{"compound": "G-phase Al16Ni7Zr6", "system": "(111) slab, NSP calculation", "method": "DFT (r2SCAN)", "surface energy [J m⁻²]": 1.92}
{"compound": "tetragonal BiLa3O2", "space_group": "I4/mmm", "system": "(105) slab", "method": "r2SCAN+rVV10", "surface energy [J m⁻²]": 0.88}
{"compound": "cubic W5Ta3", "space_group": "Im-3m", "system": "(211) slab", "method": "DFT (r2SCAN)", "surface energy [J m⁻²]": 3.58}
{"compound": "hexagonal AlBe3Ta2", "space_group": "P63/mmc", "system": "(20-21) slab", "method": "DFT (r2SCAN)", "surface energy [J m⁻²]": 2.74}